Crystal & Symmetry & Case & experiment & Functional & Remark & Result \\
\hline
GeSiO4 & C2221 & (110) surface, 15.0 Å film & - & GGA-PBE & - & electron affinity 4.0 eV \\
cubic TiPtSi & F$\bar{4}$3m, no. 216 & neutral Ti antisite on the Pt site (Ti$_{\mathrm{Pt}}$), 24-atom cell & - & WC & - & largest spin moment on one atom 1.048 μB \\
NaCl-type neodymium(II) oxide & - & - & - & GGA-PBE & - & mean Fermi velocity 1.529 10⁵ m/s; largest spin moment on one atom 3.210 μB \\
fcc aluminium & - & (111)-oriented surface, 9.2 Å film & Al (fcc, Fm-3m): mean surface energy 1.14 J/m² & RPBE+D3 & - & surface energy 1.1 J/m² \\
monoclinic Si$_4$Ge$_3$C & Cm, no. 8 & - & - & PET-MAD-S 1.6 (machine-learned potential) & - & volume 18 Å³ per atom \\
tetragonal ordered PbZr$_{0.5}$Ti$_{0.5}$O$_3$ & I4mm, no. 107 & neutral vacant O site (Va$_{\mathrm{O}}$) (next to 1 Ti), 30-atom cell, from the pure elements & - & MACE-MPA-0 (machine-learned potential) & - & formation energy 4.9 eV \\
trigonal CoCu$_2$ & P$\bar{3}$m1, no. 164 & - & - & GGA-PBE & - & formation energy 0.1 eV per atom \\
Zn2InAl2GaO8 & Cm & - & - & GGA-PBE & - & energy of mixing from Zn2InAl3O8 and Zn2InGa3O8 in the Cm structure 12.78 meV/atom \\
monoclinic SnBiSbTe$_4$ & C2/m, no. 12 & - & - & HSE06@PBE & - & calculated band gap 0.6 eV \\
Ti2SnGeO8 & Immm & (010) surface, 9.8 Å film & - & GGA-PBE & - & electron affinity 6.5 eV \\
Cd2SeTe & R3m & - & - & HSE06@PBE & - & calculated band gap 0.9 eV \\
tetragonal Ba$_2$HfTaO$_6$ & P4/mmm, no. 123 & N dopant on an O site (N$_{\mathrm{O}}$) (next to 2 Ta), 16.7% N & - & GGA-PBE & - & density of states within about 0.4 eV of the Fermi level 0.000 states/eV per atom \\
tetragonal ordered Ba$_{0.5}$Ca$_{0.5}$H$_2$GeO$_4$ & I$\bar{4}$, no. 82 & - & - & LAK & doubtful & hole mass (harmonic mean over directions) 3.912 m_e \\
monoclinic AgCuI$_2$ & P2$_1$/m, no. 11 & sheet, 1 layer & - & PBE+D3(BJ) & - & electron affinity 3.2 eV \\
theta-tantalum mononitride & - & - & - & SCAN & - & density of states within about 0.4 eV of the Fermi level 0.043 states/eV per atom \\
GaAlSbBi & R3m & (11-20) surface, 4.5 Å film & - & GGA-PBEsol & - & ionization energy 4.8 eV \\